Calculations on Ag<sub>4</sub>RhSc<sub>5</sub> (P4/mmm) with PBEsol yield a volume of 19 Å³/atom.